First-principles data

At the PBEsol on rescaled r²SCAN geometries level, C at a vacancy trap on the Si sublattice of WSi2 (I4/mmm) (remark: not checked against measurements) shows a log10 of the vacancy concentration per host atom required to trap 50% of the C at 100 °C of -39.8, a log10 of the vacancy concentration per host atom required to trap 50% of the C at 400 °C of -22.1 and a log10 of the vacancy concentration per host atom required to trap 50% of the C at 800 °C of -14.0.
At the PBEsol on rescaled r²SCAN geometries level, C trapped at a vacancy of N in MoN (Pnma) (remark: not checked against measurements) shows a log10 of the vacancy concentration per host atom required to trap 50% of the C at 100 °C of -61.5, a log10 of the vacancy concentration per host atom required to trap 50% of the C at 400 °C of -34.0 and a log10 of the vacancy concentration per host atom required to trap 50% of the C at 800 °C of -21.2.